We ran DFT (r2SCAN) on LiPt [R-3m] and found that its formation energy is -0.64 eV/atom.